Computed values

La2Ni6AlSi (space group C2/m)
functional: r2SCAN meta-GGA
imaginary part of the interband dielectric function at 0.5 eV: 71
imaginary part of the interband dielectric function at 0.75 eV: 52
imaginary part of the interband dielectric function at 1 eV: 40
imaginary part of the interband dielectric function at 1.25 eV: 38
imaginary part of the interband dielectric function at 1.5 eV: 31
imaginary part of the interband dielectric function at 2 eV: 18

Cu<sub>2</sub>Au<sub>3</sub>Al (space group Cmmm)
functional: r2SCAN meta-GGA
imaginary part of the interband dielectric function at 0.5 eV: 113
imaginary part of the interband dielectric function at 0.75 eV: 41
imaginary part of the interband dielectric function at 1 eV: 17
imaginary part of the interband dielectric function at 1.25 eV: 8.7
imaginary part of the interband dielectric function at 1.5 eV: 5.4
imaginary part of the interband dielectric function at 2 eV: 4.9